Simulation summary

Q: What does PBEsol give for Mg<sub>4</sub>SSe<sub>3</sub> [Pm]?
A: The heat of formation is -1.27 eV per atom.